Ti-site Mo at the (113) twin boundary in the C54 phase of TiSi₂, one impurity atom per 0.72 nm², a being the shortest cell edge and c the longest
functional: GGA-PBEsol
remark: not checked against measurements
energy change on moving the solute from a substitutional site in bulk TiSi₂ to the most stable segregation site: 0.00 eV